DFT results

RPBE run on Co (P63/mmc), Pt on Co's site at the basal ⟨a⟩ edge dislocation, Burgers vector 1/3⟨11-20⟩, line along ⟨1-100⟩, glide plane (0001), one defect per 8.7 Å of line finished: shortest interatomic distance to Pt in the bulk crystal = 2.56 angstrom, Löwdin charge of Pt in the bulk = 0.01 e, local magnetic moment of Pt in the bulk host (Hirshfeld partitioning) = 0.34 Bohr magnetons